r²SCAN+SOC gives the Ca<sub>6</sub>AuSb<sub>2</sub> (10-10) surface (space group P-62m, hexagonal) (21.3 Å film) a work function of 2.7 eV.